Task: estimate the r2SCAN result for the (110) surface of In2SbP (I-42d).
Answer: ionization potential 5.07 eV

Task: estimate the QSGW with the vertex result for C3H8S2 (#14).
Answer: bandgap Eg (QSGW + vertex) 7.32 eV and minimum direct band gap from QSGW with vertex corrections 7.37 eV

Q: What does r2SCAN give for tantalum diantimonide (TaSb2) (#12)?
A: The shear modulus G is 79 GPa and the elastic modulus is 190 GPa.

Q: What does AFQMC on cohesion (with the RPA's size correction) give for Al2SiSe (#122)?
A: The atomisation energy per atom calculated with AFQMC is 4.024 eV/atom and the proportion of the cohesion energy arising from correlation effects is 37 %.